a-ZrO2 on a-Al2O3, O vacancy (charge +2; 5.5 Å into the amorphous ZrO2 from the interface; nearest its centre are O at 2.1 Å, O at 2.2 Å and Zr at 2.2 Å) in a stack / PBEsol on HSE06 geometries (remark: atoms' shifts narrowly missed their lab check; one small model of the interface; includes a wider rearrangement of the stack) / change in initial-state Zr 3d binding energy caused by the defect at one atom 2.4 Å from its centre 0.32 eV / change in initial-state O 1s binding energy caused by the defect at one atom 2.8 Å from its centre -0.07 eV / change in initial-state O 1s binding energy caused by the defect at one atom 3.0 Å from its centre 0.40 eV / change in initial-state O 1s binding energy caused by the defect at one atom 3.3 Å from its centre 0.12 eV / change in initial-state O 1s binding energy caused by the defect at one atom 3.4 Å from its centre 0.13 eV / change in initial-state O 1s binding energy caused by the defect at one atom 3.5 Å from its centre 0.28 eV
pristine AlN (10-10) facet, F atom (bonded to Al of the surface; one of 2 alike) of reacted XeF2 (split into Xe (on Al) and 2 × F (on Al)), adsorbed at an areal density of 1.08/nm² / r²SCAN ΔSCF on r²SCAN+rVV10 geometries (remark: its lab check passed, but had no case like this; other products may be lower) / F 1s core ionization energy (relative to the vacuum level of the surface with no adsorbate, calibrated using one experimental peak) 689.07 eV
boron substituting for germanium with added hydrogen close to the interface between GeO2 and Ge(001), in the germanium, 3.6 Å away from interface 1 / HISS (remark: one site in one model; not checked against measurements) / hydrogen binding energy (positive when bound, relative to the free atom) for a charge-conserving reaction at q = -1 1.60 eV / hydrogen binding energy referenced to the free atom for a Fermi level at the germanium valence band edge (positive when bound) 2.27 eV / hydrogen binding energy referenced to the free atom for a Fermi level in the middle of the germanium band gap (positive when bound) 1.80 eV / binding energy relative to an isolated H atom with the Fermi level at the Ge conduction band minimum (positive = bound) 1.60 eV
HCOOH* → HCO* + OH* over Ru(10-15) precovered with acetylacetonate at 1.8 nm⁻², 1.69 nm² cell, acac: acetylacetonate / harmonic transition-state theory on rev-vdW-DF2 (remark: this method missed its lab check on clean surfaces' barriers; any barrier to entering the layer is left out) / log10 of the unblocked reaction probability per gas-surface encounter at 300 °C (no blocking by the layer) 0.0
hydroxylated α-Al2O3(0001) slab carrying 15.3 bridging OH groups per square nanometre, reaction O-H* + Si3H8 → O-SiH2(SiH3)* + SiH4 (first ligand exchange), slab area 1.37 nm² per cell / r²SCAN+rVV10 (remark: not checked against measurements) / energy of adsorption of the unreacted species (exothermic taken as negative) -0.54 eV / energy of the separated products relative to the separated reactants 0.48 eV / ΔE from infinitely separated reactants to infinitely separated products for the best of the sites tested -1.17 eV / reaction energy from isolated reactants to adsorbed products (before desorption) 0.17 eV / desorption energy E_des of the gaseous product 0.31 eV
baddeleyite-type HfO2, Ag_i defect, charge +2, spin 1/2, about Ci symmetry, nucleus: O with 3 Hf at 2.02 to 2.13 Å, 4.68 Å from the atom with the most spin, mean of 2 alike / hybrid DFT (HSE06) / ¹⁷O isotropic hyperfine coupling constant -1.52 MHz / ¹⁷O dipolar hyperfine coupling T (A∥ = a_iso + 2T) -1.09 MHz / ¹⁷O NQCC -0.81 MHz / asymmetry parameter η 0.64 / spin density integrated over the atom's Voronoi cell 0.006 electrons / p contribution to the site's PAW-sphere spin magnetisation 0.005 electrons
low-cristobalite SiO2(101) (single-silanol coverage: 4.9 nm⁻²), band of the O-H stretch of weakly hydrogen-bonded OH bonded to Si (the higher in wavenumber of 2 such; 2 modes per cell) at the reacting site before the step O-H* + Ir(EtCp)(cod) → O-Ir(cod)* + EtCpH (cod = 1,5-cyclooctadiene), supercell cross-section 1.6 nm² / rev-vdW-DF2 (remark: not checked against measurements) / IR band intensity per simulation cell (electric field along the surface normal) 6.0 km/mol
non-crystalline Ga-Zn oxide of metal composition Ga:Zn = 5:1, Ga atom (bonded to 4 O; 2.50 Å from the defect) at an O vacancy holding two H (charge 0; as two H on metals; the missing O was bonded to 3 Ga; nearest metals Ga at 1.7 Å, Ga at 1.9 Å, Ga at 2.0 Å, Ga at 3.2 Å and Zn at 3.2 Å) / HSE06 on r²SCAN geometries (remark: such values missed their lab check; a learned potential made the glass; includes a lasting rearrangement of the glass) / ⁷¹Ga NMR quadrupolar coupling parameter C_Q 16.8 MHz
hexagonal GaN, S_N–Mn_Ga pair, charge +1, spin 2, about Cs symmetry, nucleus: Ga with 4 N at 1.93 to 1.96 Å, 3.28 Å from the atom with the most spin, mean of 2 alike / hybrid DFT (HSE06) / ⁶⁹Ga quadrupole coupling constant -5.92 MHz / asymmetry parameter η 0.27 / spin density integrated over the atom's Voronoi cell 0.011 electrons / net s-electron spin within the atom's projector augmented-wave sphere 0.004 electrons / p contribution to the site's PAW-sphere spin magnetisation 0.006 electrons / d-orbital spin population in the atom's PAW sphere 0.002 electrons
a-InGaZnO (In:Ga:Zn = 2:3:1), In atom (bonded to 6 O; to 5 O without the defect; 2.66 Å from the defect) at interstitial H (charge -1; as a hydroxyl; nearest metals In at 2.6 Å, In at 2.7 Å, In at 2.7 Å, In at 2.8 Å and In at 2.9 Å) / LAK on r²SCAN geometries (remark: such values missed their lab check, which had only other elements; a learned potential made the glass; it may ionize in a larger cell; metals trap two of the electrons, and in HSE06 such forms are almost never as stable as charge +1; includes a lasting rearrangement of the glass) / ¹¹⁵In quadrupolar coupling constant C_Q 164 MHz
amorphous In-Zn oxide (In:Zn = 2:1), nearest metal to an H on metal at an O vacancy holding one H (charge -1; with two electrons trapped on metals) / LAK ΔSCF on r²SCAN geometries (remark: not checked against measurements; a learned potential made the glass; without the cell's charged background, about 0.2 eV higher per unit of positive charge; most sites may ionize in a larger cell; some sites aren't minima in HSE06; some sites include a lasting rearrangement of the glass; most sites are probably less stable than at charge +1) / average In 3d chemical shift at 12 indium sites from the mean indium binding energy in the defect-free film 0.00 eV / lower end of the range of In 3d binding-energy shifts ΔEb at 12 In sites (zero at the In mean of the film without defects) -0.25 eV / highest In 3d core-level shift among 12 In sites, relative to the mean In 3d binding energy of the defect-free film 0.34 eV / mean In 3d binding-energy shift of the 7 sites coordinated by 4 O and 1 H, referenced to the mean for In in the defect-free film 0.04 eV / mean In 3d binding-energy shift of the 4 sites coordinated by 5 O and 1 H, referenced to the mean for In in the defect-free film -0.02 eV / average Zn 2p chemical shift at 8 zinc sites from the mean zinc binding energy in the defect-free film 0.21 eV
SrTiO3(001) (tetragonal, SrO-terminated), starting from the bare surface, with 0.8 O per square nanometre exchanged for 2 F apiece, removal of one surface atom as SrF2(g), 1.21 nm^2 surface supercell / r²SCAN+rVV10 (remark: not checked against measurements; an upper bound) / minimum removal energy over the sites sampled, any ligands coming from the surface 5.83 eV
β-Si3N4(0001) terminated with 6.0 NH2/nm² and 6.0 NH/nm², etch step (*N)2TiF2 + HF(g) + H2O(g) → (*N)TiF3 + *NH + H2O(g) (HF breaking the Ti-N back bond, with H2O as the proton's relay; once the site has reacted with 1 HF; Ti in place of the reacting Si atom; the site also has a dative bond to *NH2), 1.50 nm^2 surface supercell / r²SCAN+rVV10 (remark: this method missed its lab check on barriers) / intrinsic activation energy (relative to the adsorbed reactant) 0.79 eV / transition-state energy relative to the separated reactants -0.70 eV / reverse activation energy from an intermediate 0.86 eV
the reaction Ni(CH2CHCH2)2* → Ni(CH2CHCH2)(CH2CCH2)* + H* on Ni-terminated δ-Ni2Si(100) (axes b < a < c) precovered with 4.8 I per nm², 1.05 nm² cell / harmonic transition-state theory on rev-vdW-DF2 (remark: this method missed its lab check on clean surfaces' barriers; the barrier may be too high, as the path starts above the reactants' lowest state; the layer rearranges into a higher form than its reference, and a lower one may exist; may be too fast, as any rise to the separated fragments isn't counted) / log10 of the unblocked reaction probability per gas-surface encounter at 300 °C (no blocking by the layer) -8.7
Y-doped wurtzite ZnO with Y on 4.17% of cation sites and charge-compensating vacancies on 2.08% of cation sites, fully relaxed, one Zn45Y2O48 SQS, uniform switching through the layered hexagonal (P6_3/mmc) structure / DFT-PBEsol (remark: the same calculation in r2SCAN+rVV10 missed its lab check; includes an atom's hop to another site; real films switch at far lower fields) / intrinsic coercive field for forward switching, from the steepest slope of the energy path 19.8 MV/cm / ideal coercive field from the steepest point of the switching energy profile, backward 19.4 MV/cm
unmodified molybdenum (110), ordered monolayer of the alcohol C8H18O (R-OH → RO* + ½ H2, R = octyl), 4.09 molecules/nm², 2 per cell / rev-vdW-DF2 (remark: this kind of calculation missed its lab check; such changes were mostly too negative) / WF shift vs. uncoated substrate -1.98 eV
reaction TiCp2* + H* → Ti(Cp)* + CpH* on Si-terminated C49-TiSi2(021) (axes a < c < b) / harmonic transition-state theory on optB88-vdW//rev-vdW-DF2 (remark: the same calculation in rev-vdW-DF2 missed its lab check on barriers; the saddle is only one stage's, and another may be higher; DFT didn't follow the whole path) / 300 °C reverse rate constant per site at unit coverages, log10(k/s⁻¹) -0.8
clean AlAs (110), neutral Be atom on Al's site, periodic surface cell, 1.36 nm² / r²SCAN+rVV10 / net Bader charge on the Be atom in the outermost atomic layer 1.58 e / Bader charge of Be in the second atomic layer 1.58 e / Bader atomic charge of Be in layer 3 1.57 e / Bader charge of Be in layer 4 1.58 e / net Bader charge on the Be atom in the sixth atomic layer 1.58 e
solid C10H14GeN2 (SMILES CC(C)(C)[N]1[Ge][NH]c2ccccc21), molecular crystal in the P-1 structure, primitive cell of 16 formula units / r²SCAN+rVV10//rev-vdW-DF2 (remark: the same calculation in rev-vdW-DF2 missed its lab check on differences between like compounds) / magnitude of the static lattice energy (vibrations neglected) 105.2 kJ mol⁻¹ / estimated sublimation enthalpy ΔH_sub at 298 K (static ΔE_sub − 2RT) 100.2 kJ mol⁻¹
polar o-Hf0.5Zr0.5O2 with 12.5% of the cations replaced by Ti, (111) layer strained biaxially by -2%, random alloy modelled by a single Hf14Zr14Ti4O64 SQS, no domain walls, long axis as 1 and polarization direction as 3, fluorite taken as the nonpolar reference / DFT (LDA) (remark: not checked against measurements) / clamped-film piezoelectric coefficient d33,f along the film normal -2.51 pm/V
GeSi3 [P-4m2], Ce on Si's site, an ordered alloy, on the 2g site with 2 Si + 2 Ge neighbours at a mean 2.38 Å / DD-RSH-CAM (remark: less sure for a partly filled d or f shell; a charge may not be stable; this method missed its lab check) / (1+/0) donor level above the valence band 0.41 eV / (1+/0) donor level below the conduction band 0.46 eV / (0/1-) acceptor level above the valence band 0.48 eV / (0/1-) acceptor level below the conduction band 0.38 eV
a-InGaZnO (In:Ga:Zn = 1:1:4), In atom (bonded to 4 O; to 5 O without the defect; 2.54 Å from the defect) at an O vacancy holding one H (charge +1; as H on metal; the missing O was bonded to 1 In, 1 Ga and 2 Zn; nearest metals Ga at 1.8 Å, Zn at 2.0 Å, In at 2.5 Å, Zn at 2.6 Å and Ga at 3.2 Å) / HSE06 on r²SCAN geometries (remark: such values missed their lab check, which had only other elements; a learned potential made the glass) / ¹¹⁵In quadrupolar coupling constant C_Q 279 MHz
oxidative addition of CH3CH2I at the Rh centre of Rh(Me-amd)(CO) in the gas phase to yield Rh(Me-amd)(C2H5)I(CO), Me-amd: N,N'-dimethylacetamidinate / ωB97M-V//ωB97X-D3(BJ) (remark: this method missed its lab check on activation energies; backside and radical paths weren't searched) / ΔH‡ (298 K, singlet path, vs. separated reactants) -34.8 kJ mol⁻¹
non-crystalline In-Ga oxide of metal composition In:Ga = 1:5, O atom (bonded to 1 In and 3 Ga; to 3 Ga without the defect; 2.93 Å from the defect) at an O vacancy holding two H (charge 0; as two H on metals; the missing O was bonded to 3 Ga; nearest metals Ga at 1.9 Å, Ga at 1.9 Å, Ga at 2.1 Å, Ga at 3.1 Å and Ga at 3.6 Å) / DFT (r2SCAN) (remark: such values missed their lab check; a learned potential made the glass) / ¹⁷O QCC (C_Q) 5.17 MHz / electric field gradient asymmetry parameter 0.64
non-crystalline In-Ga oxide of metal composition In:Ga = 2:1, O atom (neighbours Ga at 2.13 Å (which has 6 O), In at 2.14 Å (6 O), In at 2.18 Å (7 O), In at 2.23 Å (6 O)), pristine structure from quench run 2, 1 eV line broadening, absolute energy scale set by the measured peak of ZnO / r²SCAN with half a core hole (remark: such values missed their lab check; a learned potential made the glass) / O K-edge absorption threshold (taken at a cross-section of 0.25 Mb) 531.54 eV / center of gravity of the O K-edge absorption from 528 to 548 eV 538.60 eV / X-ray absorption peak energy Ep (O K edge, 1st of 2 peaks) 533.7 eV / O K-edge photoabsorption peak location (no. 2 of 2) 540.6 eV
the gas-phase ligand exchange InF3 + SiCl(CH3)3 → InClF2 + SiF(CH3)3 / r²SCAN-D4//ωB97X-D3(BJ) (remark: not checked against measurements) / ΔH‡ (298 K, singlet path, vs. separated reactants) -43.8 kJ mol⁻¹
one N atom on suspended monolayer graphene with a mono-H-terminated V6 vacancy (6 terminated rim atoms), at a site where it displaces an atom of the sheet / r²SCAN+rVV10 (remark: bonds of the sheet break open) / distance from the midplane of the sheet 1.17 Å / lateral distance from the defect center 1.86 Å / minimum guest-to-sheet nitrogen–hydrogen distance r_min 1.02 Å / minimum guest-to-sheet nitrogen–carbon distance r_min 1.30 Å
Mo(NH3)P(PF3)4* decomposition to Mo(NH3)(PF3)4* + P* over Mo/N-terminated β-Mo2N(001) / RPBE//rev-vdW-DF2 / energy barrier for the surface reaction from the adsorbed initial state 0.89 eV
the reaction OH* → H* + O* on Si-terminated IrSi(011) (axes b < a < c) precovered with 15.3 Si per nm², 1.57 nm² cell / harmonic transition-state theory on r²SCAN+rVV10//rev-vdW-DF2 (remark: the same calculation in rev-vdW-DF2 missed its lab check on clean surfaces' barriers; the surface itself rearranges; the barrier may be too high, as the path starts above the reactants' lowest state; the layer is metastable) / 300 °C reverse rate constant per site at unit coverages, log10(k/s⁻¹) -1.9
rutile-structured TiO2 with 2 aluminum substituted for titanium and 1 missing oxygen atom per 8 formula units, pseudomorphic (110) film on RuO2, lowest-energy arrangement identified, monoclinic Cm, parent rutile axes, a ≤ b / r²SCAN+rVV10 (remark: not checked against measurements; the film keeps a shear from its dopants' order) / lattice parameter a 4.462 Å / unit-cell edge length b 4.462 Å / lattice parameter c 3.106 Å
monoclinic ZrO2 [P2_1/c], Si_Zr–N_O pair, charge 0, spin 1/2, on the O site with 4 Zr at a mean 2.21 Å, about C1 symmetry, nucleus: O with 1 Si at 1.65 Å and 2 Zr at 2.09 to 2.19 Å, 2.66 Å from the atom with the most spin / r²SCAN on HSE06 geometries (remark: this charge is never the stable one) / ¹⁷O NQCC -2.28 MHz / spin density integrated over the atom's Voronoi cell 0.022 electrons
amorphous In-Ga-Zn oxide (In:Ga:Zn = 1:2:1), O atom (bonded to 3 In and 1 Ga at 1.86 to 2.29 Å), defect-free, quenched sample 8 / r²SCAN with semicore states (remark: such values missed their lab check; a learned potential made the glass) / ¹⁷O QCC (C_Q) 1.70 MHz